Ca4SiI2Br2 (P-42m)
functional: PBE
formation energy: -1.15 eV per atom

tetragonal Na4Li2MnCl8 (I4/mmm, #139)
functional: PBE
formation energy: -1.69 eV per atom

WMoTe4 (Pmn21), sheet, 1 layer
functional: rev-vdW-DF2
formation energy: -0.08 eV per atom

orthorhombic PtNiGeSi (Pmn21, #31)
functional: RPBE
remark: doubtful: it includes the strain energy of another functional's geometry
formation energy: -0.36 eV per atom

rhombohedral CdCl2 (R-3m, #166), 2D form, 1 ML
functional: rev-vdW-DF2
formation energy: -1.18 eV per atom

Zn3CdGe2Si2O12 (P1)
functional: MACE-MPA-0 (machine-learned potential)
formation energy: -1.83 eV per atom

monoclinic Hf2ZrSSe5 (Cm, #8), 2D form, 1 ML
functional: r2SCAN+D3(BJ)
formation energy: -1.54 eV per atom

orthorhombic ordered W0.5Mo0.5Si2 (Pmmn, #59)
functional: PET-OMat-S (machine-learned potential)
formation energy: -0.41 eV per atom

Rb2PdC2 (P-3m1)
functional: PET-OMat-S+D3(BJ) (machine-learned potential)
formation energy: 0.03 eV per atom

monoclinic ordered Mg0.25Cd0.75Se0.5Te0.125S0.375 (Cm, #8)
functional: MACE-MPA-0+D3(BJ) (machine-learned potential)
formation energy: -0.75 eV per atom

rhombohedral ordered In0.8Ga0.2As (R3m, #160)
functional: PBE+D4
remark: doubtful: it includes the strain energy of another functional's geometry
formation energy: -0.18 eV per atom

Hf2GeN4 (Imma)
functional: vdW-DF-C09
remark: doubtful: it includes the strain energy of another functional's geometry
formation energy: -1.34 eV per atom

monoclinic GaAuS3 (Cc, #9)
functional: PBEsol
formation energy: -0.30 eV per atom

tetragonal RuCoAl (I4mm, #107)
functional: PBE
remark: doubtful: it includes the strain energy of another functional's geometry
formation energy: -0.27 eV per atom

orthorhombic MgCrO4 (Cmcm, #63)
functional: PBE
remark: doubtful: it includes the strain energy of another functional's geometry
formation energy: -2.07 eV per atom
measured: MgCrO4 (phase not stated): formation enthalpy -318.3 kcal/mol

rock salt BaSe (Fm-3m, #225)
functional: SevenNet-0 (machine-learned potential)
formation energy: -2.11 eV per atom
measured: formation enthalpy -364 kJ/mol (cubic)